Simulation summary

Q: What does r2SCAN+rVV10 give for monoclinic AgAu5Se3 (C2/c)?
A: The V/N is 21.2 Å³ per atom.

Q: What does DFT-HSE06 give for tetragonal CsScO2 (I-42d)?
A: The theoretical Eg is 5.34 eV.

Task: estimate the DFT-r2SCAN result for cubic CoPd6Te (Fm-3m).
Answer: bulk modulus B0 160 GPa

Q: What does DFT-HSE06 give for trigonal Ni6Co2Mn6MoO24 (P-3)?
A: The theoretical Eg is 2.42 eV.

Q: What does r2SCAN+rVV10 give for orthorhombic CaPbSnGeTe4 (Pmmm)?
A: The theoretical Eg is 0.00 eV.

Q: What does DFT-r2SCAN give for the (110) surface of tetragonal Ta2ReSi (P42/n)?
A: The surface energy is 2.30 J/m².

Q: What does DFT-r2SCAN give for orthorhombic Mo3N4 (Pbcm)?
A: The volumetric mass density is 7.51 g/cm^3, the E_coh per atom is 5.67 eV per atom and the DOS(EF) is 0.02 per eV per atom.

Task: estimate the the RPA on formation and cohesion (on r2SCAN's orbitals) result for tetragonal OsB (I41md).
Answer: formation energy in the random phase approximation -0.14 eV per atom and RPA cohesive energy 7.28 eV per atom

Task: estimate the r2SCAN+rVV10 result for MoSe (Pmm2).
Answer: V/N 19.6 Å³ per atom

Q: What does DFT-r2SCAN give for trigonal LaVMn2 (P-3m1)?
A: The V/N is 21.4 Å³ per atom.

Q: What does r2SCAN+U give for triclinic SrCo2GeO6 (P-1) (spin-paired calculation)?
A: The volumetric mass density is 5.05 g/cm^3.

Task: estimate the DFT-r2SCAN result for tetragonal Zr10MoBi5 (I422).
Answer: shear modulus 50 GPa and elastic modulus 130 GPa